DFT results

Q: What does PBE0-D3(BJ)/SMD//B3LYP-D4 with no outer waters and a literature proton hydration energy give for the aqueous half-reaction [WO2F(OH)2(H2O)]⁻ + e⁻ ⇌ [WOF(OH)4]²⁻ (remark: the same calculation in ωB97M-V/SMD missed its lab check; the method's mean absolute error on like measurements is 0.38 V)?
A: The standard reduction potential vs SHE is -1.44 V.

Task: estimate the r²SCAN-D4/SMD//B3LYP-D4 with 12 explicit outer waters result for aqueous [WOCl(OH)3(H2O)]⁻ + e⁻ = [WCl(OH)5]²⁻ (remark: the method's mean absolute error on like measurements is 0.30 V).
Answer: standard reduction potential vs SHE -1.50 V

Q: What does ωB97M-V/SMD//B3LYP-D4 with no outer waters give for the aqueous reduction reaction [WOF4(OH)]⁻ + H⁺ + e⁻ ⟶ [WOF4(H2O)]⁻ (remark: this method missed its lab check; the method's mean absolute error on like measurements is 0.49 V)?
A: The standard reduction potential vs SHE is -0.22 V.

Task: estimate the ωB97M-V/SMD//B3LYP-D4 with no outer waters result for the aqueous half-reaction [TiO2Cl(OH)]²⁻ + H2O + H⁺ + e⁻ ⇌ [TiCl(OH)4]²⁻ (remark: this method missed its lab check; the method's mean absolute error on like measurements is 0.49 V).
Answer: standard reduction potential vs SHE -0.06 V

Q: What does PBE0-D3(BJ)/SMD//B3LYP-D4 with 12 explicit outer waters give for the reduction [Ni(NH3)2(H2O)4]³⁺ + e⁻ = [Ni(NH3)2(H2O)4]²⁺ in aqueous solution (remark: the method's mean absolute error on like measurements is 0.19 V)?
A: The standard reduction potential vs SHE is 2.28 V.

Q: What does PBE0-D3(BJ)/SMD//B3LYP-D4 with no outer waters and a literature proton hydration energy give for the reduction of neutral [WOCl(OH)2(H2O)2] to the monoanion [WCl(OH)4(H2O)]⁻ in water (remark: the same calculation in ωB97M-V/SMD missed its lab check; the method's mean absolute error on like measurements is 0.38 V)?
A: The standard reduction potential vs SHE is -1.12 V.

Q: What does r²SCAN-D4/SMD//B3LYP-D4 with 12 explicit outer waters give for the aqueous half-reaction [Ce(C2O4)(H2O)6]²⁺ + H2O + e⁻ ⇌ [Ce(C2O4)(H2O)7]⁺ (ligand, in any protonation state: oxalate) (remark: the method's mean absolute error on like measurements is 0.30 V; Ce's f orbital was held fixed, which can move it by several kJ/mol)?
A: The standard reduction potential vs SHE is 0.73 V.

Q: What does PBE0-D3(BJ)/SMD//B3LYP-D4 with no outer waters and a literature proton hydration energy give for the aqueous half-reaction [Ce(H3SiO4)(H2O)7]³⁺ + e⁻ ⇌ [Ce(H3SiO4)(H2O)7]²⁺ (ligand, in any protonation state: silicate) (remark: the same calculation in ωB97M-V/SMD missed its lab check; the method's mean absolute error on like measurements is 0.38 V)?
A: The standard reduction potential vs SHE is 1.99 V.